First-principles data

monoclinic Au8InSi2 (space group C2/m) by r2SCAN => average imaginary part of the interband relative permittivity (800–2500 nm) 55
CsCd5Cl11 (space group C2/m) by r2SCAN with spin–orbit coupling => spin-orbit-induced spin splitting in the valence band 0.00 meV, valence-band linear Rashba/Dresselhaus spin-splitting coefficient 0.00 eV Å, SOC-induced conduction-band spin splitting 0.00 meV, spin-splitting parameter α of the conduction band 0.00 eV Å
tetragonal WPd6Cu (space group P4/mmm) by r2SCAN => avg. Bader vol. (W) 13.6 Å^3, avg. Bader vol. (Pd) 15.1 Å^3, avg. Bader vol. (Cu) 11.8 Å^3
tetragonal Ag8Zn (space group I4/mmm) by r2SCAN => average QTAIM charge of Ag -0.04 e, average QTAIM charge of Zn 0.33 e
cubic Cs2AlF6 (space group Fm-3m) by r2SCAN => minimum aluminum–fluorine bond distance d_min 1.80 Å, minimum cesium–fluorine bond distance d_min 3.20 Å
trigonal ordered Hf0.75Ti0.25Zn2 (space group P3m1) by r2SCAN => bare plasma frequency ωpl 2.62 eV, RMS Fermi velocity 3.55 ×10⁵ m/s, figure of merit ρ0λ 26.6 ×10⁻¹⁶ Ω m², plasma frequency along the direction where it is lowest 1.67 eV, maximum plasma energy ħω_p 2.99 eV, resistivity–mean free path product along the best axis 20.9 ×10⁻¹⁶ Ω m²
triclinic Cu4P3Se4 (space group P-1) by r2SCAN => average electron effective mass 0.55 m0
tetragonal BaPdSi3 (space group I4mm) by r2SCAN => CIELAB lightness L* 73, CIELAB a* 1, b* -3, C*ab 3
rhombohedral K3Tl3SnBr8 (space group R-3m) by r2SCAN+rVV10 shifted to the HSE06 gap => refractive index extrapolated to infinite wavelength 1.91, ε∞ 3.66, 589 nm refractive index 1.98, long-wavelength Δn 0.021, optical birefringence at 589 nm 0.025, Abbe no. 18
monoclinic SiO2 (space group P2/c) by r2SCAN with spin–orbit coupling => spin-orbit-induced spin splitting in the valence band 0.00 meV, valence-band linear Rashba/Dresselhaus spin-splitting coefficient 0.00 eV Å, SOC-induced conduction-band spin splitting 0.00 meV, spin-splitting parameter α of the conduction band 0.00 eV Å
tetragonal Y2Pt3CuSn4 (space group P-4m2) by r2SCAN => Fermi-level density of states g(EF) in the presence of SOC 0.38 per eV per atom
cubic YVFe4 (space group F-43m) by r2SCAN with spin–orbit coupling => mL(Y) with spins along the a direction -0.004 μ_B, mL(V) with spins along the a direction -0.045 μ_B, mL(Fe) with spins along the a direction 0.042 μ_B